Computed values

Mn5Si3-type Zr5Si3 (space group P63/mcm) / rev-vdW-DF2 (remark: not checked against measurements) / harmonic free energy of formation at 200 °C: -0.803 eV/atom / harmonic free energy of formation at 300 °C: -0.799 eV/atom / harmonic free energy of formation at 400 °C: -0.795 eV/atom
Zr3O (space group R-3c) / r2SCAN+rVV10//rev-vdW-DF2 (remark: not checked against measurements) / harmonic free energy of formation at 200 °C (from solid Zr and O2 gas at 1 bar): -1.431 eV/atom / harmonic free energy of formation at 300 °C (from solid Zr and O2 gas at 1 bar): -1.403 eV/atom / harmonic free energy of formation at 400 °C (from solid Zr and O2 gas at 1 bar): -1.375 eV/atom
L10 NiZn / optB88-vdW//rev-vdW-DF2 (remark: not checked against measurements) / harmonic free energy of formation at 200 °C: -0.238 eV/atom / harmonic free energy of formation at 300 °C: -0.234 eV/atom / harmonic free energy of formation at 400 °C: -0.230 eV/atom
delta′-NbN / rev-vdW-DF2 (remark: not checked against measurements) / harmonic free energy of formation at 200 °C (from solid Nb and N2 gas at 1 bar): -1.042 eV/atom / harmonic free energy of formation at 300 °C (from solid Nb and N2 gas at 1 bar): -0.991 eV/atom / harmonic free energy of formation at 400 °C (from solid Nb and N2 gas at 1 bar): -0.940 eV/atom
monoclinic Nb6C5 / optB88-vdW//rev-vdW-DF2 (remark: not checked against measurements) / harmonic free energy of formation at 200 °C: -0.655 eV/atom / harmonic free energy of formation at 300 °C: -0.651 eV/atom / harmonic free energy of formation at 400 °C: -0.647 eV/atom
Nb3Br8 (space group R-3m) / rev-vdW-DF2 (remark: not checked against measurements; open d shells are described poorly without a U) / harmonic free energy of formation at 200 °C (from solid Nb and Br2 gas at 1 bar): -0.868 eV/atom / harmonic free energy of formation at 300 °C (from solid Nb and Br2 gas at 1 bar): -0.805 eV/atom / harmonic free energy of formation at 400 °C (from solid Nb and Br2 gas at 1 bar): -0.742 eV/atom
Nb6Zn7 (space group R-3m) / RPBE//rev-vdW-DF2 (remark: not checked against measurements) / harmonic free energy of formation at 200 °C: -0.087 eV/atom / harmonic free energy of formation at 300 °C: -0.079 eV/atom / harmonic free energy of formation at 400 °C: -0.071 eV/atom
B6P (space group R-3m) / rev-vdW-DF2 (remark: not checked against measurements) / harmonic free energy of formation at 200 °C (from α-boron and black phosphorus): -0.285 eV/atom / harmonic free energy of formation at 300 °C (from α-boron and black phosphorus): -0.283 eV/atom / harmonic free energy of formation at 400 °C (from α-boron and black phosphorus): -0.281 eV/atom
Cu4Al (space group P213) / optB88-vdW//rev-vdW-DF2 (remark: not checked against measurements) / harmonic free energy of formation at 200 °C: -0.121 eV/atom / harmonic free energy of formation at 300 °C: -0.122 eV/atom / harmonic free energy of formation at 400 °C: -0.123 eV/atom
NiP3 (space group Im-3) / r2SCAN+rVV10//rev-vdW-DF2 (remark: not checked against measurements) / harmonic free energy of formation at 200 °C (from solid Ni and black phosphorus): -0.330 eV/atom / harmonic free energy of formation at 300 °C (from solid Ni and black phosphorus): -0.326 eV/atom / harmonic free energy of formation at 400 °C (from solid Ni and black phosphorus): -0.323 eV/atom
CoBr2 (space group P-3m1) / rev-vdW-DF2 (remark: not checked against measurements; open d shells are described poorly without a U) / harmonic free energy of formation at 200 °C (from solid Co and Br2 gas at 1 bar): -0.240 eV/atom / harmonic free energy of formation at 300 °C (from solid Co and Br2 gas at 1 bar): -0.192 eV/atom / harmonic free energy of formation at 400 °C (from solid Co and Br2 gas at 1 bar): -0.144 eV/atom
B-Nb2O5 (space group C2/c) / r2SCAN+rVV10//rev-vdW-DF2 (remark: not checked against measurements; has imaginary modes) / harmonic free energy of formation at 200 °C (from solid Nb and O2 gas at 1 bar): -2.603 eV/atom / harmonic free energy of formation at 300 °C (from solid Nb and O2 gas at 1 bar): -2.538 eV/atom / harmonic free energy of formation at 400 °C (from solid Nb and O2 gas at 1 bar): -2.473 eV/atom
cubic Zn3N2 / r2SCAN+rVV10//rev-vdW-DF2 (remark: not checked against measurements) / harmonic free energy of formation at 200 °C (from solid Zn and N2 gas at 1 bar): 0.108 eV/atom / harmonic free energy of formation at 300 °C (from solid Zn and N2 gas at 1 bar): 0.145 eV/atom / harmonic free energy of formation at 400 °C (from solid Zn and N2 gas at 1 bar): 0.182 eV/atom
rutile VO2 / rev-vdW-DF2 (remark: not checked against measurements; has imaginary modes; open d shells are described poorly without a U) / harmonic free energy of formation at 200 °C (from solid V and O2 gas at 1 bar): -2.230 eV/atom / harmonic free energy of formation at 300 °C (from solid V and O2 gas at 1 bar): -2.172 eV/atom / harmonic free energy of formation at 400 °C (from solid V and O2 gas at 1 bar): -2.116 eV/atom
arsenopyrite-type RhP2 (space group P21/c) / RPBE//rev-vdW-DF2 (remark: not checked against measurements) / harmonic free energy of formation at 200 °C (from solid Rh and black phosphorus): -0.625 eV/atom / harmonic free energy of formation at 300 °C (from solid Rh and black phosphorus): -0.618 eV/atom / harmonic free energy of formation at 400 °C (from solid Rh and black phosphorus): -0.612 eV/atom
Cu15Si4 (space group I-43d) / optB88-vdW//rev-vdW-DF2 (remark: not checked against measurements) / harmonic free energy of formation at 200 °C: -0.029 eV/atom / harmonic free energy of formation at 300 °C: -0.033 eV/atom / harmonic free energy of formation at 400 °C: -0.036 eV/atom
zinc-blende AlP (space group F-43m) / r2SCAN+rVV10//rev-vdW-DF2 (remark: not checked against measurements; has imaginary modes) / harmonic free energy of formation at 200 °C (from solid Al and black phosphorus): -0.710 eV/atom / harmonic free energy of formation at 300 °C (from solid Al and black phosphorus): -0.705 eV/atom / harmonic free energy of formation at 400 °C (from solid Al and black phosphorus): -0.700 eV/atom
Co3Si (space group P63/mmc) / rev-vdW-DF2 (remark: not checked against measurements) / harmonic free energy of formation at 200 °C: -0.262 eV/atom / harmonic free energy of formation at 300 °C: -0.261 eV/atom / harmonic free energy of formation at 400 °C: -0.261 eV/atom
V2C (space group Pbcn) / RPBE//rev-vdW-DF2 (remark: not checked against measurements) / harmonic free energy of formation at 200 °C: -0.467 eV/atom / harmonic free energy of formation at 300 °C: -0.461 eV/atom / harmonic free energy of formation at 400 °C: -0.456 eV/atom
Rh7B3 (space group P63mc) / RPBE//rev-vdW-DF2 (remark: not checked against measurements) / harmonic free energy of formation at 200 °C: -0.286 eV/atom / harmonic free energy of formation at 300 °C: -0.292 eV/atom / harmonic free energy of formation at 400 °C: -0.297 eV/atom
Pd9Si2 (space group Pnma) / RPBE//rev-vdW-DF2 (remark: not checked against measurements; counts from a falsely ferromagnetic state of an element) / harmonic free energy of formation at 200 °C: -0.453 eV/atom / harmonic free energy of formation at 300 °C: -0.455 eV/atom / harmonic free energy of formation at 400 °C: -0.457 eV/atom
Ir2P (space group Fm-3m) / RPBE//rev-vdW-DF2 (remark: not checked against measurements) / harmonic free energy of formation at 200 °C (from solid Ir and black phosphorus): -0.390 eV/atom / harmonic free energy of formation at 300 °C (from solid Ir and black phosphorus): -0.389 eV/atom / harmonic free energy of formation at 400 °C (from solid Ir and black phosphorus): -0.388 eV/atom
MoP (space group P-6m2) / r2SCAN+rVV10//rev-vdW-DF2 (remark: not checked against measurements) / harmonic free energy of formation at 200 °C (from solid Mo and black phosphorus): -0.700 eV/atom / harmonic free energy of formation at 300 °C (from solid Mo and black phosphorus): -0.695 eV/atom / harmonic free energy of formation at 400 °C (from solid Mo and black phosphorus): -0.689 eV/atom
Ti3B4 (space group Immm) / r2SCAN+rVV10//rev-vdW-DF2 (remark: not checked against measurements) / harmonic free energy of formation at 200 °C: -1.001 eV/atom / harmonic free energy of formation at 300 °C: -0.997 eV/atom / harmonic free energy of formation at 400 °C: -0.992 eV/atom